When gaseous As(NHMe)3⁺ (doublet, cation of: tris(methylamino)arsine) is calculated with ωB97X-D3(BJ), the As-N distance (center to ligand) is 1.787 Å, the smallest N-As-N angle is 103 degrees and the largest N-As-N angle is 105 degrees.